Q: What does DFT-PBEsol give for hexagonal ThPtAl(10-10) (P-62m, hexagonal) (6.2 Å film)?
A: The surface energy per unit area is 1.70 J m-2.